monoclinic Hf0.5Zr0.5O2 (P21/c) (001) surface, with water at a chemical potential of -1.5 eV from a free molecule's energy at 0 K, lowest termination found | r2SCAN+rVV10 (remark: this method missed its lab check) | surface energy: 1.49 J/m²
(201) surface of antipolar orthorhombic (Pbca) ZrO2, long axis a, bare, lowest termination found | r2SCAN+rVV10 (remark: not checked against measurements) | surface energy: 1.76 J/m²
(100) surface of anatase (I41/amd) TiO2, with water at a chemical potential of -1.5 eV from a free molecule's energy at 0 K, lowest termination found | r2SCAN+rVV10 (remark: not checked against measurements) | surface energy: 0.98 J/m² | water coverage: 0 H2O per nm²
the (210) surface of antipolar orthorhombic (Pbca) HfO2, long axis a, with water at a chemical potential of -1.0 eV from a free molecule's energy at 0 K, lowest termination found | r2SCAN+rVV10 (remark: not checked against measurements) | surface energy: 2.06 J/m² | water coverage: 0 H2O per nm²